1. AsSnTe₃Tl (space group P2₁/m, monoclinic): r2SCAN+rVV10 atomic volume 33 Å³/atom
2. FrNiO₈Se₂ (space group P-1, triclinic): r2SCAN+U me* (DOS) 8.7 m_0, effective density of states for electrons at T = 300 K 6.4e+20 cm^-3, energy separation to the next conduction band of the same spin 1.97 eV, hole mass 8.3 m_0, valence band DOS mass 7.7 m_0, valence band effective density of states Nv at 300 K 5.3e+20 cm^-3
3. Ti4MoCo5 (space group P4/mmm): DFT-r2SCAN shear modulus μ 89.3 GPa, elastic modulus (E) 228 GPa, Poisson's coefficient ν 0.28, density ρ 7.23 g/cc, bulk modulus under hydrostatic loading 172 GPa, universal anisotropy index A^U 0.07
4. AlGeLaZn₂ (space group P4/nmm, tetragonal): DFT-r2SCAN atomic volume 20 Å³/atom
5. YScZr2N4 (space group Imma): DFT-r2SCAN E_form -2.0 eV per atom
6. GaMgMn₂O₆ (space group P1, triclinic): DFT-HSE06 magnitude of the largest Mn magnetic moment within atomic spheres 3.33 μ_B
7. Al₃CuY₂ (space group P3m1, trigonal): DFT-r2SCAN Bader volume averaged over Y sites 16.5 Å3, Bader volume averaged over Cu sites 23.4 Å3, Bader volume averaged over Al sites 22.4 Å3
8. Ir₂PtSn₃Y₃ (space group P-62m, hexagonal): DFT-r2SCAN reflectivity at 450 nm 47 %, reflectivity at 550 nm 45 %, reflectivity at 633 nm 49 %, reflectivity at 650 nm 49 %
9. Ag9ZnIn2 (space group P4/mmm): DFT-r2SCAN calculated energy gap 0.0 eV
10. EuHg₃ (space group P6₃/mmc, hexagonal): DFT-r2SCAN L* value 79, colour parameter a* -4, b* coordinate in CIELAB colour space -1, C*ab 5
11. TiTaAl6 (space group P4/mmm): DFT-r2SCAN shear modulus μ 109 GPa, elastic modulus (E) 254 GPa, Poisson's coefficient ν 0.17, density ρ 5.18 g/cc, bulk modulus under hydrostatic loading 128 GPa, universal anisotropy index A^U 0.29
12. Cu₆Ge₂La (space group P4/mmm, tetragonal): DFT-r2SCAN elastic stiffness C11 205 GPa, elastic stiffness C12 43.2 GPa, elastic stiffness C13 88.9 GPa, elastic stiffness C33 166 GPa, elastic stiffness C44 63.7 GPa, elastic stiffness C66 29.3 GPa
13. HfSbSe₄ (space group C2/m, monoclinic): r2SCAN+rVV10 average Bader charge of Hf 2.08 e, average Bader charge of Sb 1.15 e, average Bader charge of Se -0.81 e
14. Eu₂OP₂Sr₂ (space group I4/mmm, tetragonal): r2SCAN+rVV10 NN Eu–O separation 2.36 Å, NN Sr–O separation 2.75 Å, NN Sr–P separation 3.06 Å
15. Cu₂Mg₃Rh (space group P4/mmm, tetragonal): DFT-r2SCAN atomic volume 15 Å³/atom
16. Zr3NiRh2Ga3 (space group P-62m): DFT-r2SCAN E_form -0.8 eV per atom